[r²SCAN on r²SCAN+rVV10 geometries] freestanding (110)-oriented tetragonal HfO2 (P42/nmc) thin film with a thickness of 6 cation layers, indexed on a 3.6 × 3.6 × 5.2 Å cell, with 2 H2O taken up on each face per 26 Å² cell (remark: not checked against measurements; it may have no barrier to the lower form; only metastable): energy measured from the monoclinic (P21/c) bulk and a reservoir of free H2O at 0 K = 70.9 meV per cation
[LAK + Landauer transport] O at the asymmetric 61.9° grain boundary (1 -5 5)/(-7 -1 1) (Σ17) in fluorite CoSi2, lowest arrangement found, 3.96 solute atoms per nm² (remark: the same calculation in r2SCAN missed its lab check on pure metals' clean boundaries; the solute changed the boundary's structure; a lower structure may exist; without spin, though a magnetic state lies lower; may not be converged): added area-specific resistance vs. the undoped boundary = -0.2 fΩ m², ASR (area-specific resistance) = 2.89 fΩ m², average reflection probability R for electrons incident from the (1 -5 5) grain = 69.8 %, average reflection probability R for electrons incident from the (-7 -1 1) grain = 69.3 %, Landauer G/A = 0.2406 ×10¹⁵ S/m²